Compound & Space group & Theory & Remark & Result & experiment \\
\hline
tetragonal URuGa$_5$ & P4/mmm & PBEsol & - & calculated density 9.305 g/cm3; average nearest-neighbor distance 2.641 Å; unit-cell parameter a 4.287 Å; cell parameter along the c axis 6.678 Å; mean distance between the ruthenium site and the 8 closest atoms 2.522 Å & c = 6.8 Å (HoGa5Co type) \\
tetragonal ScNi$_2$Zn & P4/mmm & r2SCAN & - & calculated density 6.987 g/cm3; average nearest-neighbor distance 2.564 Å; unit-cell parameter a 3.109 Å; cell parameter along the c axis 5.599 Å; mean distance between the scandium site and the 14 closest atoms 2.822 Å & - \\
tetragonal CdAt$_2$ & I$\bar{4}$2d & HSE06 & - & calculated density 6.032 g/cm3; average nearest-neighbor distance 2.905 Å; unit-cell parameter a 6.849 Å; cell parameter along the c axis 12.50 Å; mean distance between the cadmium site and the 4 closest atoms 2.905 Å & - \\
trigonal KMoOsO$_6$ & P$\bar{3}$1c & r2SCAN & - & calculated density 5.031 g/cm3; average nearest-neighbor distance 2.024 Å; unit-cell parameter a 5.241 Å; cell parameter along the c axis 11.69 Å & - \\
orthorhombic HfSiO$_4$ & Pmmm & PBEsol & - & calculated density 7.244 g/cm3; average nearest-neighbor distance 1.890 Å; unit-cell parameter a 2.956 Å; b-axis lattice constant 6.412 Å; cell parameter along the c axis 6.545 Å; mean distance between the hafnium site and the 6 closest atoms 2.015 Å & HfSiO4 (hafnon (zircon type), I41/amd): density = 6.97 g/cm³ \\
rhombohedral SrCa$_2$Pd$_9$ & R$\bar{3}$m & PBEsol & - & calculated density 8.580 g/cm3; average nearest-neighbor distance 2.766 Å; unit-cell parameter a 5.352 Å; cell parameter along the c axis 26.35 Å; mean first-shell distance ⟨R⟩ for the Pd site 2.689 Å & - \\
orthorhombic GeS$_2$ & Ibam & PBEsol & - & calculated density 2.757 g/cm3; average nearest-neighbor distance 2.234 Å; unit-cell parameter a 6.688 Å; b-axis lattice constant 8.386 Å; cell parameter along the c axis 5.875 Å; mean distance between the sulfur site and the 3 closest atoms 2.611 Å & GeS2 (phase not stated): density = 2.94 g/cm³ (287 K) \\
tetragonal Cd$_4$BeS$_5$ & I$\bar{4}$m2 & PBEsol & - & calculated density 4.597 g/cm3; average nearest-neighbor distance 2.416 Å; unit-cell parameter a 3.927 Å; cell parameter along the c axis 28.99 Å; mean distance between the beryllium site and the 4 closest atoms 2.208 Å & - \\
ZrNb3Pt8 & Immm & r2SCAN & - & calculated density 16.16 g/cm3; average nearest-neighbor distance 2.739 Å; unit-cell parameter a 4.830 Å; b-axis lattice constant 8.488 Å; cell parameter along the c axis 9.682 Å; mean distance between the zirconium site and the 10 closest atoms 2.826 Å & - \\
monoclinic Cs$_2$Pt$_4$SeS$_5$ & Cm & HSE06 & - & calculated density 6.698 g/cm3; average nearest-neighbor distance 2.555 Å; unit-cell parameter a 12.45 Å; b-axis lattice constant 7.108 Å; cell parameter along the c axis 8.426 Å; lattice parameter β (conventional cell) 121.3 ° & - \\
trigonal CsKNaAs & P$\bar{3}$m1 & PBEsol & - & calculated density 3.161 g/cm3; average nearest-neighbor distance 3.329 Å; unit-cell parameter a 5.344 Å; cell parameter along the c axis 11.47 Å; mean distance between the arsenic site and the 3 closest atoms 3.087 Å & - \\
cubic HfZrIrCo & F$\bar{4}$3m & r2SCAN & not the ground state & calculated density 12.65 g/cm3; average nearest-neighbor distance 2.810 Å; unit-cell parameter a 6.491 Å; mean distance between the iridium site and the 8 closest atoms 2.810 Å & - \\